DFT results

According to hybrid DFT (HSE06), NaLi2LaBi2 [P-3m1] has a calculated VBM–CBM gap of 0.45 eV.